Computed values

hybrid DFT (HSE06) gives C19H25NO8 [P1] a calculated min. direct gap of 4.35 eV and a calculated E_g^SOC of 4.33 eV.

r2SCAN+rVV10 predicts that (SeBr3)(IBr2) [P-1] has a calculated min. direct gap of 1.49 eV and a calculated E_g^SOC of 1.28 eV.

hybrid DFT (HSE06) gives Ca2AmNbO6 [Pc] a calculated min. direct gap of 3.25 eV.

hybrid DFT (HSE06) gives C11H8ClN3O [P-1] a calculated min. direct gap of 3.45 eV and a calculated E_g^SOC of 3.41 eV.

hybrid DFT (HSE06) predicts that TcICl3 [Cc] has a calculated min. direct gap of 1.93 eV.

hybrid DFT (HSE06) predicts that C9H16O [P31] has a calculated min. direct gap of 7.17 eV and a calculated E_g^SOC of 7.15 eV.

DFT (r2SCAN) predicts that Rb2U3TcO12 [R-3m] has a calculated min. direct gap of 0.90 eV and a calculated E_g^SOC of 0.70 eV.

hybrid DFT (HSE06) predicts that C14H9Cl2N3O3S [P-1] has a calculated min. direct gap of 2.55 eV and a calculated E_g^SOC of 2.48 eV.

r2SCAN+U predicts that Cu2Co3MnO8 [P2_13] has a calculated min. direct gap of 0.40 eV.

hybrid DFT (HSE06) predicts that AuInSnS3 [Cmcm] has a calculated min. direct gap of 1.41 eV, a calculated E_g^SOC of 1.27 eV and a calculated E_g^dir (with SOC) of 1.37 eV.

hybrid DFT (HSE06) gives KLi3Pa2Se6 [C2/m] a calculated min. direct gap of 2.09 eV.

hybrid DFT (HSE06) gives CaCN2 [Pnma] a calculated min. direct gap of 5.53 eV and a calculated E_g^SOC of 5.39 eV.